SnTa2O6 (C2)
functional: DFT-r2SCAN
formation energy: -2.65 eV/atom

rhombohedral KScS2 (R-3m)
functional: DFT-r2SCAN
bulk modulus: 54 GPa

NaSr3Hf2Ta3N10 (P1)
functional: DFT-r2SCAN
formation energy: -1.40 eV/atom

rhombohedral B8O (R3m)
functional: DFT-r2SCAN
shear modulus: 202 GPa
Young's modulus: 462 GPa

rhombohedral MgScTi2CN3 (R3m)
functional: DFT-r2SCAN
formation energy: -1.47 eV/atom

trigonal Li2Ir (P-3m1)
functional: DFT-r2SCAN
density: 7.88 g/cm³
energy above competing phases: 107 meV/atom
cohesive energy: 3.58 eV/atom
states at Fermi level: 0.54 per eV per atom

hexagonal CsTa3WSi8N16 (P-6m2)
functional: DFT-r2SCAN
bulk modulus: 96 GPa

tetragonal Y4Mg3S9 (I4_1/amd)
functional: DFT-r2SCAN
volume: 23.8 Å³/atom

Sr2La2Mg2TaSbO12 (R3), (11-20) surface
functional: DFT-r2SCAN
surface energy: 1.39 J/m2

rhombohedral Ba2NI(0001) slab (R-3m)
functional: r²SCAN+rVV10
ionization energy: 5.20 eV

Ta2Co2GaSb (Pmc21), (010) surface
functional: r²SCAN+rVV10
work function: 4.26 eV

Pt7IrO15F (P31)
functional: B3LYP
formation energy: -0.54 eV/atom

tetragonal Li2TaAl (P4mm)
functional: DFT-r2SCAN
density: 5.56 g/cm³
cohesive energy: 3.66 eV/atom
states at Fermi level: 0.232 per eV per atom

rhombohedral Co5Ga4Te2 (R-3m)
functional: DFT-r2SCAN
largest atomic moment: 0.97 μB
magnetisation: 0.00 T
size of the spin polarisation at Fermi level: 0.00 %
lead of parallel spins over the best other order: -13.3 meV per magnetic atom

triclinic GdBi17Te17Se18S (P1)
functional: r²SCAN+rVV10
density: 7.16 g/cm³
energy above competing phases: 63 meV/atom
cohesive energy: 2.98 eV/atom

trigonal Pd2Cu(0001) slab (P-3m1)
functional: DFT-r2SCAN
surface energy: 1.30 J/m2

orthorhombic Ca2NiO4 (Cmce)
functional: DFT-r2SCAN
volume: 11.2 Å³/atom

cubic LiRuRhSn (F-43m)
functional: r²SCAN+rVV10
shear modulus: 70 GPa
Young's modulus: 184 GPa

tetragonal LuZnBe(PO4)F4 (I-4m2)
functional: r²SCAN+U, scaled to measurement
energy of Mn²⁺'s emission from r2SCAN+U: 2.47 eV

CoGe (Pnma)
functional: DFT-r2SCAN
bulk modulus: 149 GPa

hexagonal AlTi2TaN4(10-12) slab (P6_3/mmc)
functional: DFT-PBEsol
surface energy: 2.00 J/m2

ErOs (Pm-3m)
functional: DFT-r2SCAN
bulk modulus: 149 GPa

tetragonal CsNa2Ba2H7 (I4/mmm)
functional: HSEsol
formation energy: -0.42 eV/atom

orthorhombic NaCdInI2Br2 (Pnma)
functional: DFT-r2SCAN
density: 4.70 g/cm³
energy above competing phases: 30 meV/atom
cohesive energy: 2.41 eV/atom

triclinic Hf2ON2(1-31) slab (P1)
functional: DFT-r2SCAN
surface energy: 1.51 J/m2

orthorhombic TlAgS(001) slab (Pnma)
functional: DFT-r2SCAN
surface energy: 0.25 J/m2

hexagonal Ba2PdGe3 (P6/mmm)
functional: DFT-r2SCAN
density: 6.10 g/cm³
energy above competing phases: -14 meV/atom
cohesive energy: 4.04 eV/atom
states at Fermi level: 0.52 per eV per atom

triclinic AlSbI4Br2 (P-1), Be atom occupying an Al lattice site (Be_Al)
functional: the study of a defect (r²SCAN+rVV10, against HSE06's band edges, with one trapped carrier's self-interaction removed)
dopant's formation energy in mid-gap: 0.86 eV

rhombohedral InGaTe2 (R3m)
functional: the study of doping limits (r²SCAN+rVV10, against HSE06's band edges)
p-type doping limit above the valence-band top: -0.92 eV
n-type doping limit below the conduction-band bottom: -0.21 eV

trigonal BaCu2GeSe2S2 (P3_121)
functional: DD-r²SCANH with spin-orbit coupling
calculated band gap: 2.02 eV

orthorhombic YNbN2 (Pnma)
functional: DFT-r2SCAN
shear modulus: 135 GPa
Young's modulus: 337 GPa

triclinic Ca23ZrW7PoO48 (P-1)
functional: r²SCANh
calculated band gap: 2.07 eV